According to LDA, K5NaTe3 [P-62m] has a m_h* (harmonic average over directions) of 1.003 m0.
At the PBEsol level, Hf2NbTi5Si8 [Pmm2, no. 25] ((010) biaxial strain, ε = -2.4%) shows an atomic volume of 15 Å3/atom.